Simulation summary

Nb4GeC2Sb (P-6m2) | vdW-DF-cx (remark: doubtful: it includes the strain energy of another functional's geometry) | formation energy: -0.55 eV/atom
KBe4Sb3 (P4/mmm) | DFT-HSE06 | formation energy: 0.01 eV/atom
fcc Cu, +2% axial strain in the [001] direction | DFT-r2SCAN | density of states within about 0.2 eV of the Fermi level: 0.286 states/eV per atom | mean Fermi velocity: 11.39 10⁵ m/s | Drude plasma energy (mean over directions): 9.257 eV | Drude plasma energy (in the basal plane): 9.251 eV | Drude plasma energy (along c): 9.270 eV | resistivity times mean free path, ρλ (mean over directions): 6.581 10⁻¹⁶ Ω m²; vs lab value: unstrained Cu (Fm-3m): plasma energy = 8.76 eV (Drude fit to optical data), plasma energy = 9.3 eV (bulk, Drude parameter), plasma energy = 8.4 eV (300 K, infrared Drude fit)
face-centered cubic Ir, under biaxial strain of -0.8% in the (111) plane | DFT-PBEsol | resistivity from phonons at 300 K (in the basal plane): 4.066 μΩ cm | resistivity from phonons at 300 K (along c): 4.034 μΩ cm | electron-phonon coupling constant λ: 0.383 | electrons' mean free path at 300 K: 9.673 nm; vs lab value: unstrained Ir (Fm-3m): resistivity = 5.3 μΩ cm (298 K, near room temperature), electron–phonon coupling constant = 0.34 (by McMillan's formula, from Tc and Debye temperature with mu* = 0.13); unstrained Ir (fcc, Fm-3m): resistivity = 5.1 μΩ cm (293 K)